First-principles data

WC gives NbV₃Au₃ (No. 183) (remark: not the ground state; doubtful: it includes the strain energy of another functional's geometry) an enthalpy of mixing ΔH_mix from the P6/mmm end members Nb₄Au₃ and V₄Au₃ of 51.72 meV/atom.